Calculated properties

Within DFT (r2SCAN), HfAuAl (F-43m) is found to have a cell volume per atom of 20.2 Å³/atom. Within DFT (r2SCAN), CSeTa₂ (P3m1, #156) is found to have a K0 of 74 GPa. A (101̄1)-oriented surface of ThZr₂ (P6/mmm, #191) was studied in r2SCAN+rVV10, where its surface energy per unit area equals 1.69 J/m2. Within DFT (r2SCAN), the H interstitial in Hf₃N₄Zr (Pm3̄m, #221) (remark: sensitive to the k-mesh) is found to have a binding energy of a single interstitial H atom of -1.46 eV. Within the study of doping limits (r2SCAN+rVV10, against HSE06's band edges), C3H3N3S3 (P-1) is found to have an n-type doping limit below the CBM of 0.51 eV and a p-type doping limit relative to the valence band maximum of 0.37 eV. Ba₃O₅Ru (P4/mmm, #123) was studied in hybrid DFT (HSE06), where its computed band-gap energy equals 0.00 eV. Cu4SnS4 (Pnma) was studied in DFT (r2SCAN), where its formation energy from the elements equals -0.33 eV atom⁻¹. Experimentally, it has a formation enthalpy of -327.7 kJ/mol (298 K, EMF). Within DFT (r2SCAN), TaMoSi2N5 (R3m) is found to have a cell volume per atom of 10.6 Å³/atom. Within RPBE, the (10-11) surface of NiAs-type CoSb (P63/mmc) is found to have a RPBE adsorption energy of H of 0.06 eV, a RPBE adsorption energy of S of -0.26 eV and a ΔE_H* − ΔE_S* (RPBE) of 0.31 eV. Within DFT (r2SCAN), Au₃Mn₂ (P4₁32, #213) is found to have a K0 of 121 GPa. Within the study of doping limits (r2SCAN, against HSE06's band edges), palmierite-type barium orthovanadate is found to have an n-type doping limit below the CBM of -0.10 eV. Within DFT (r2SCAN), a (101̄1)-oriented surface of AlCo₂Nb (P6₃/mmc, #194) is found to have a surface energy per unit area of 2.68 J/m2.